Computed values

We ran GGA-PBEsol on Sc substituting for Ti in TiIr2Ga (space group P4/mmm) (1 in 8) and found that its density of states within about 0.4 eV of the Fermi level is 0.430 states/eV per atom.

When hafnium substituting for zirconium in Zr₄NiCu (space group I422) (1 in 16) is calculated with GGA-PBEsol, the density of states within about 0.4 eV of the Fermi level is 1.143 states/eV per atom.